First-principles data

1. isolated neutral K–As atom pair, lowest electronic state found, head-on collision, by centre-of-mass energy: scalar-relativistic PBE0 (remark: not checked against measurements) distance of closest approach at 1000 eV 0.527 Å, distance of closest approach at 3000 eV 0.3557 Å
2. isolated neutral Li–K atom pair, lowest electronic state found, head-on collision, by centre-of-mass energy: scalar-relativistic PBE0 (remark: not checked against measurements) distance of closest approach at 1 eV 2.050 Å, distance of closest approach at 3 eV 1.648 Å, distance of closest approach at 10 eV 1.262 Å, distance of closest approach at 30 eV 0.965 Å, distance of closest approach at 100 eV 0.639 Å, distance of closest approach at 300 eV 0.4176 Å
3. isolated neutral Ga–Hf atom pair, lowest electronic state found, head-on collision, by centre-of-mass energy: scalar-relativistic Hartree-Fock (remark: not checked against measurements) distance of closest approach at 300 eV 0.878 Å, distance of closest approach at 1000 eV 0.657 Å, distance of closest approach at 3000 eV 0.4809 Å
4. isolated neutral Na–I atom pair, lowest electronic state found, head-on collision, by centre-of-mass energy: scalar-relativistic CCSD(T) (remark: not checked against measurements) distance of closest approach at 1000 eV 0.521 Å, distance of closest approach at 3000 eV 0.3482 Å
5. isolated neutral He–Co atom pair, lowest electronic state found, head-on collision, by centre-of-mass energy: scalar-relativistic CCSD(T) (remark: not checked against measurements; less sure, as one determinant describes the pair poorly) distance of closest approach at 1 eV 1.739 Å
6. isolated neutral H–Sb atom pair, lowest electronic state found, head-on collision, by centre-of-mass energy: scalar-relativistic Hartree-Fock (remark: not checked against measurements) distance of closest approach at 1000 eV 0.2042 Å, distance of closest approach at 3000 eV 0.1091 Å
7. isolated neutral Cr–Cu atom pair, lowest electronic state found, head-on collision, by centre-of-mass energy: scalar-relativistic ωB97M-V (remark: not checked against measurements) distance of closest approach at 1000 eV 0.520 Å, distance of closest approach at 3000 eV 0.3648 Å
8. isolated neutral Ar–Ni atom pair, lowest electronic state found, head-on collision, by centre-of-mass energy: scalar-relativistic MP2 (remark: not checked against measurements) distance of closest approach at 30 eV 1.153 Å, distance of closest approach at 100 eV 0.898 Å, distance of closest approach at 300 eV 0.693 Å, distance of closest approach at 1000 eV 0.4947 Å, distance of closest approach at 3000 eV 0.3299 Å
9. an isolated pair of neutral H and Sc atoms, lowest electronic state found, head-on collision, by centre-of-mass energy: scalar-relativistic MP2 (remark: not checked against measurements) distance of closest approach at 1 eV 1.186 Å, distance of closest approach at 3 eV 1.080 Å, distance of closest approach at 10 eV 0.876 Å, distance of closest approach at 30 eV 0.653 Å, distance of closest approach at 100 eV 0.4403 Å, distance of closest approach at 300 eV 0.2758 Å
10. an isolated pair of neutral Nb and I atoms, lowest electronic state found, head-on collision, by centre-of-mass energy: scalar-relativistic Hartree-Fock (remark: not checked against measurements) distance of closest approach at 1000 eV 0.710 Å, distance of closest approach at 3000 eV 0.506 Å
11. an isolated pair of neutral Be and Sn atoms, lowest electronic state found, head-on collision, by centre-of-mass energy: scalar-relativistic PBE0 (remark: not checked against measurements) distance of closest approach at 1 eV 1.774 Å, distance of closest approach at 3 eV 1.638 Å, distance of closest approach at 10 eV 1.387 Å, distance of closest approach at 30 eV 1.092 Å, distance of closest approach at 100 eV 0.804 Å, distance of closest approach at 300 eV 0.582 Å
12. isolated neutral Sn–La atom pair, lowest electronic state found, head-on collision, by centre-of-mass energy: scalar-relativistic ωB97M-V (remark: not checked against measurements) distance of closest approach at 1 eV 2.199 Å, distance of closest approach at 3 eV 2.088 Å, distance of closest approach at 10 eV 1.876 Å, distance of closest approach at 30 eV 1.614 Å, distance of closest approach at 100 eV 1.287 Å, distance of closest approach at 300 eV 1.007 Å
13. isolated neutral Te–W atom pair, lowest electronic state found, head-on collision, by centre-of-mass energy: scalar-relativistic Hartree-Fock (remark: not checked against measurements) distance of closest approach at 1000 eV 0.749 Å, distance of closest approach at 3000 eV 0.552 Å
14. isolated neutral Fe–Mo atom pair, lowest electronic state found, head-on collision, by centre-of-mass energy: scalar-relativistic MP2 (remark: not checked against measurements; less sure, as one determinant describes the pair poorly) distance of closest approach at 100 eV 0.988 Å
15. an isolated pair of neutral F and Cr atoms, lowest electronic state found, head-on collision, by centre-of-mass energy: scalar-relativistic ωB97M-V (remark: not checked against measurements) distance of closest approach at 1 eV 1.325 Å, distance of closest approach at 3 eV 1.279 Å, distance of closest approach at 10 eV 1.168 Å, distance of closest approach at 30 eV 0.990 Å, distance of closest approach at 100 eV 0.754 Å, distance of closest approach at 300 eV 0.566 Å
16. an isolated pair of neutral O atoms, lowest electronic state found, head-on collision, by centre-of-mass energy: scalar-relativistic Hartree-Fock (remark: not checked against measurements) distance of closest approach at 3000 eV 0.1376 Å
17. isolated neutral F–In atom pair, lowest electronic state found, head-on collision, by centre-of-mass energy: scalar-relativistic LDA (remark: not checked against measurements) distance of closest approach at 1 eV 1.437 Å, distance of closest approach at 3 eV 1.398 Å, distance of closest approach at 10 eV 1.301 Å, distance of closest approach at 30 eV 1.150 Å, distance of closest approach at 100 eV 0.918 Å, distance of closest approach at 300 eV 0.690 Å
18. isolated neutral Xe–Os atom pair, lowest electronic state found, head-on collision, by centre-of-mass energy: scalar-relativistic CCSD(T) (remark: not checked against measurements; lacks spin-orbit coupling, which matters here; less sure, as one determinant describes the pair poorly) distance of closest approach at 3 eV 2.148 Å
19. an isolated pair of neutral Ge and Ir atoms, lowest electronic state found, head-on collision, by centre-of-mass energy: scalar-relativistic CCSD(T) (remark: not checked against measurements; lacks spin-orbit coupling, which matters here) distance of closest approach at 1 eV 1.721 Å, distance of closest approach at 3 eV 1.670 Å, distance of closest approach at 10 eV 1.548 Å, distance of closest approach at 30 eV 1.372 Å, distance of closest approach at 100 eV 1.135 Å, distance of closest approach at 300 eV 0.903 Å
20. isolated neutral Sc–Hf atom pair, lowest electronic state found, head-on collision, by centre-of-mass energy: scalar-relativistic MP2 (remark: not checked against measurements; lacks spin-orbit coupling, which matters here; less sure, as one determinant describes the pair poorly) distance of closest approach at 1 eV 1.858 Å
21. an isolated pair of neutral Si and Ga atoms, lowest electronic state found, head-on collision, by centre-of-mass energy: scalar-relativistic PBE0 (remark: not checked against measurements) distance of closest approach at 1 eV 1.762 Å, distance of closest approach at 3 eV 1.649 Å, distance of closest approach at 10 eV 1.440 Å, distance of closest approach at 30 eV 1.186 Å, distance of closest approach at 100 eV 0.903 Å, distance of closest approach at 300 eV 0.690 Å
22. an isolated pair of neutral Co and Y atoms, lowest electronic state found, head-on collision, by centre-of-mass energy: scalar-relativistic MP2 (remark: not checked against measurements; less sure, as one determinant describes the pair poorly; far from CCSD(T), as second order isn't enough) distance of closest approach at 1 eV 1.448 Å, distance of closest approach at 3 eV 1.417 Å, distance of closest approach at 10 eV 1.335 Å
23. isolated neutral Cr–Lu atom pair, lowest electronic state found, head-on collision, by centre-of-mass energy: scalar-relativistic LDA (remark: not checked against measurements) distance of closest approach at 1000 eV 0.619 Å, distance of closest approach at 3000 eV 0.4471 Å
24. isolated neutral Si–Sn atom pair, lowest electronic state found, head-on collision, by centre-of-mass energy: scalar-relativistic MP2 (remark: not checked against measurements) distance of closest approach at 1000 eV 0.549 Å, distance of closest approach at 3000 eV 0.3714 Å